According to transition-state theory on PBEsol with r²SCAN+rVV10's prefactor, an isolated Mo adatom on two pseudomorphic Ta layers grown on Mo(110) (remark: not checked against measurements; the added element's arrangement is assumed) has a Γ_hop per path in the easiest direction at 25 °C of 25000 s⁻¹, a Γ_hop per path in the easiest direction at 100 °C of 1e+06 s⁻¹, a Γ_hop per path in the easiest direction at 250 °C of 6.9e+07 s⁻¹ and a Γ_hop per path in the easiest direction at 400 °C of 7.1e+08 s⁻¹.
According to transition-state theory on PBEsol with r²SCAN+rVV10's prefactor, a single cobalt adatom on Cu(111) whose surface layer is a quarter Al (remark: not checked against measurements; the added element's arrangement is assumed) has a Γ_hop per path in the easiest direction at 25 °C of 3.4e+10 s⁻¹ and a Γ_hop per path in the easiest direction at 100 °C of 8e+10 s⁻¹.
According to transition-state theory on PBEsol with r²SCAN+rVV10's prefactor, a single adatom of W on a one-layer-thick WS2 sheet (remark: the same calculation in r2SCAN+rVV10 missed its lab check on barriers; the adatom is metastable, as it's lower once it enters or rearranges the surface) has a Γ_hop per path in the easiest direction at 25 °C of 480 s⁻¹, a Γ_hop per path in the easiest direction at 100 °C of 51000 s⁻¹, a Γ_hop per path in the easiest direction at 250 °C of 1e+07 s⁻¹ and a Γ_hop per path in the easiest direction at 400 °C of 1.9e+08 s⁻¹.
According to transition-state theory on HSE06//r²SCAN+rVV10 with r²SCAN+rVV10's prefactor, a single adatom of Mo on a one-layer-thick MoTe2 sheet (remark: the same calculation in r2SCAN+rVV10 missed its lab check on barriers; the adatom is metastable, as it's lower once it enters or rearranges the surface; functionals disagree on its spin; only a scale, as the barrier is under 3 kT) has a Γ_hop per path in the easiest direction at 400 °C of 1.8e+11 s⁻¹.
According to transition-state theory on r²SCAN+rVV10 with rev-vdW-DF2's prefactor, an isolated Cl adatom on the clean (001) surface of tetragonal β-Mo2N-type W2N (remark: this method missed its lab check on barriers; the slab's magnetism may be an artefact; the surface is metastable, as it has a lower form; only a scale, as the barrier is under 3 kT) has a Γ_hop per path in the easiest direction at 400 °C of 2.6e+11 s⁻¹.
At the transition-state theory on RPBE level, a single Co adatom on Co(0001) with Mg in a quarter of its top layer (remark: not checked against measurements; the added element's arrangement is assumed) shows a Γ_hop per path in the easiest direction at 25 °C of 1.2e-05 s⁻¹, a Γ_hop per path in the easiest direction at 100 °C of 0.042 s⁻¹, a Γ_hop per path in the easiest direction at 250 °C of 480 s⁻¹ and a Γ_hop per path in the easiest direction at 400 °C of 85000 s⁻¹.
According to transition-state theory on PBEsol, a single Mo adatom on Ta(110) with Ni in a quarter of its top layer (remark: not checked against measurements; the added element's arrangement is assumed) has a Γ_hop per path in the easiest direction at 25 °C of 2.2e-15 s⁻¹, a Γ_hop per path in the easiest direction at 100 °C of 6.8e-10 s⁻¹, a Γ_hop per path in the easiest direction at 250 °C of 0.0012 s⁻¹ and a Γ_hop per path in the easiest direction at 400 °C of 3.5 s⁻¹.
At the transition-state theory on PBEsol level, a single Ir adatom on two layers of pseudomorphic Rh on Ir(111) (remark: not checked against measurements; functionals disagree on its spin; the added element's arrangement is assumed) shows a Γ_hop per path in the easiest direction at 25 °C of 1.2e+06 s⁻¹, a Γ_hop per path in the easiest direction at 100 °C of 2.3e+07 s⁻¹, a Γ_hop per path in the easiest direction at 250 °C of 6.4e+08 s⁻¹ and a Γ_hop per path in the easiest direction at 400 °C of 4.1e+09 s⁻¹.
According to transition-state theory on PBEsol with r²SCAN+rVV10's prefactor, a single Hf adatom on Ru(0001) (remark: the same calculation in r2SCAN+rVV10 missed its lab check on barriers) has a Γ_hop per path in the easiest direction at 25 °C of 540000 s⁻¹, a Γ_hop per path in the easiest direction at 100 °C of 1.1e+07 s⁻¹, a Γ_hop per path in the easiest direction at 250 °C of 3.5e+08 s⁻¹ and a Γ_hop per path in the easiest direction at 400 °C of 2.3e+09 s⁻¹.
At the transition-state theory on HSE06//r²SCAN+rVV10 with r²SCAN+rVV10's prefactor level, a single adatom of Ag on a one-layer-thick MoS2 sheet (remark: the same calculation in r2SCAN+rVV10 missed its lab check on barriers; only a scale, as the barrier is under 3 kT) shows a Γ_hop per path in the easiest direction at 25 °C of 1.4e+11 s⁻¹, a Γ_hop per path in the easiest direction at 100 °C of 2e+11 s⁻¹, a Γ_hop per path in the easiest direction at 250 °C of 3.1e+11 s⁻¹ and a Γ_hop per path in the easiest direction at 400 °C of 3.9e+11 s⁻¹.
According to transition-state theory on PBEsol, a single Ge adatom on bare Ge(100), with buckled dimers (p(2×2)) (remark: the same calculation in r2SCAN+rVV10 missed its lab check on barriers; the prefactor is assumed, and may be tenfold off) has a Γ_hop per path in the easiest direction at 25 °C of 280000 s⁻¹, a Γ_hop per path in the easiest direction at 100 °C of 1e+07 s⁻¹, a Γ_hop per path in the easiest direction at 250 °C of 7e+08 s⁻¹ and a Γ_hop per path in the easiest direction at 400 °C of 7.8e+09 s⁻¹.
According to transition-state theory on r²SCAN+rVV10 with rev-vdW-DF2's prefactor, a single Au adatom on bare Ti-terminated TiN(111) (remark: this method missed its lab check on barriers; the program warned about an electronic state; the slab's magnetism may be an artefact; only a scale, as the barrier is under 3 kT) has a Γ_hop per path in the easiest direction at 400 °C of 9.6e+10 s⁻¹.
At the transition-state theory on PBEsol with r²SCAN+rVV10's prefactor level, a single Pd adatom on W(110) (remark: the same calculation in r2SCAN+rVV10 missed its lab check on barriers) shows a Γ_hop per path in the easiest direction at 25 °C of 2700 s⁻¹, a Γ_hop per path in the easiest direction at 100 °C of 150000 s⁻¹, a Γ_hop per path in the easiest direction at 250 °C of 1.4e+07 s⁻¹ and a Γ_hop per path in the easiest direction at 400 °C of 1.8e+08 s⁻¹.
According to transition-state theory on PBEsol with r²SCAN+rVV10's prefactor, a single Co adatom on bare α-quartz SiO2(0001), closed by siloxane bridges (remark: the same calculation in r2SCAN+rVV10 missed its lab check on barriers; only a scale, as the barrier is under 3 kT) has a Γ_hop per path in the easiest direction at 100 °C of 1.7e+11 s⁻¹, a Γ_hop per path in the easiest direction at 250 °C of 3.9e+11 s⁻¹ and a Γ_hop per path in the easiest direction at 400 °C of 6.2e+11 s⁻¹.
According to transition-state theory on RPBE with PBEsol's prefactor, an isolated Mo adatom on Ti(0001) under 1.5% biaxial tensile strain (remark: not checked against measurements; functionals disagree on its spin) has a Γ_hop per path in the easiest direction at 25 °C of 3.3e+09 s⁻¹, a Γ_hop per path in the easiest direction at 100 °C of 1.2e+10 s⁻¹ and a Γ_hop per path in the easiest direction at 250 °C of 5.1e+10 s⁻¹.
According to transition-state theory on PBEsol with r²SCAN+rVV10's prefactor, a single Ag adatom on Si(100)-(2×1):Cl (1 Cl per Si dimer atom) (remark: the same calculation in r2SCAN+rVV10 missed its lab check on barriers) has a Γ_hop per path in the easiest direction at 25 °C of 2.4e+09 s⁻¹, a Γ_hop per path in the easiest direction at 100 °C of 8e+09 s⁻¹ and a Γ_hop per path in the easiest direction at 250 °C of 3.1e+10 s⁻¹.